{"compound": "Ni₂TiHfSi₈", "space_group": "No. 1", "system": "neutral Ni monovacancy (5-fold site), 36-atom simulation cell", "method": "HSE06", "density of states within about 0.4 eV of the Fermi energy [states/eV per atom]": 0.294}